First-principles data

## K15In7Ir8O30 (P-1)
HSE results
computed band gap: 2.85 eV

## LiHo3Se4 (#139)
r²SCAN results
remark: 100% if the elements aren't told apart
share of the equilibrium shape on its main form of face: 67 %

## GaS (R-3m), interstitial H
the study of a defect in DD-RSH-CAM (with r2SCAN+rVV10's lattice and size correction) results
defect's acceptor level by DD-RSH-CAM, above the valence-band top: 1.53 eV
defect's deepest level by DD-RSH-CAM, from the nearer band edge: 1.23 eV
interstitial hydrogen's donor level below the conduction-band bottom, by DD-RSH-CAM: 1.23 eV
formation energy of interstitial H⁺ at the valence-band top, from H2 gas, by DD-RSH-CAM: 0.44 eV

## TiSn5O12 (#13), gap: HSE06, wavelength: 589, thickness: 500
r2SCAN+rVV10 results
computed Kane energy of the transition across the least direct gap: 0.68 eV

## (102)-oriented Lu2RuAl surface (#123)
r²SCAN results
work function: 3.52 eV

## CdSnF4 (#15)
GGA-PBEsol results
volume: 15.1 Å³/atom

## CsRh3O6 (Cmcm), (001) surface
r²SCAN results
surface energy: 0.30 J/m2

## (11-20)-oriented TlVCl3 surface (#194)
r2SCAN+rVV10 results
surface energy: 0.25 J/m2

## Mo3N3H (#150)
r²SCAN results
energy of formation: -0.39 eV/atom

## ScZrNbSi3O12 (#109)
r2SCAN0 results
energy of formation: -3.30 eV/atom

## YAsS (#64)
r²SCAN results
density: 5.21 g/cm³
energy above competing phases: 9 meV/atom
cohesive energy: 5.11 eV/atom
states at Fermi level: 0.00 per eV per atom

## GaGe2Bi (#122)
r2SCAN+rVV10 results
energy of formation: 0.11 eV/atom

## Sc2C (Fd-3m)
r²SCAN results
energy of formation: -0.57 eV/atom

## (103)-oriented NiPd3 surface (#123)
r²SCAN results
surface energy: 1.69 J/m2

## hexagonal niobium disilicide, temperature: 1600
PET-MAD, by classical dynamics at 300 K results
linear thermal expansion at 300 K in dynamics under a universal potential: 10.3 10⁻⁶/K

## Hf(SeO3)2 (hafnium selenite) (#205)
r2SCAN+rVV10 results
volume: 16.4 Å³/atom